First-principles data

At the r2SCAN meta-GGA level, an O atom (bonded to 1 Ga and 2 Zn; 3.21 Å from the defect) at interstitial H (charge -1; as a hydroxyl; nearest metals Zn at 2.3 Å, Zn at 2.5 Å, Zn at 2.6 Å, In at 2.7 Å and Ga at 3.3 Å) in amorphous form of InGaZnO4 (remark: such values missed their lab check; a learned potential made the glass; it may ionize in a larger cell; metals trap two of the electrons, and in HSE06 such forms are almost never as stable as charge +1) shows a quadrupole coupling C_Q of ¹⁷O of 4.63 MHz and a field-gradient asymmetry η of 0.73.
According to HSE06 on r2SCAN geometries, an O atom (bonded to 3 In and 1 Zn at 2.08 to 2.25 Å) in amorphous In-Ga-Zn oxide (In:Ga:Zn = 2:1:1) (defect-free, quenched sample 4) (remark: such values missed their lab check; a learned potential made the glass) has a quadrupole coupling C_Q of ¹⁷O of -2.82 MHz.
According to r2SCAN meta-GGA, an O atom (bonded to 2 In, 1 Ga and 1 Zn at 1.87 to 2.33 Å) in amorphous In-Ga-Zn oxide (In:Ga:Zn = 3:1:1) (defect-free, quenched sample 1) (remark: such values missed their lab check; a learned potential made the glass) has a quadrupole coupling C_Q of ¹⁷O of 4.05 MHz and a field-gradient asymmetry η of 0.50.